DFT results

formula & system & theory & force pulling the departing fragment back at t = 96.6 fs [eV/Å] & force pulling the departing fragment back at t = 115.99 fs [eV/Å] & force pulling the departing fragment back at t = 138.43 fs [eV/Å] & force pulling the departing fragment back at t = 164.83 fs [eV/Å] & force pulling the departing fragment back at t = 191.07 fs [eV/Å] & force pulling the departing fragment back at t = 219.35 fs [eV/Å] \\
\hline
initially bare monoclinic HfO2(-111), then modified (O replaced by 2 Cl: 1.5 per nm²) & recoil ejection of HfCl from the surface, kick along the outward normal to the group HfCl as a whole with ligands that it shared with its neighbours, which has 6 Hf-O, 1 Hf-Cl and 1 Cl-Hf bonds to the surface and whose Hf lies 2.49 Å below the highest atom, 1.31 nm² cell at 0 K, one trajectory after a recoil of 24.13 eV, the departing fragment being the kicked atoms with any ligands that hung on them, less any that have broken away & r2SCAN molecular dynamics & 5.14 & 3.19 & 2.36 & 1.25 & -0.39 & 3.01 \\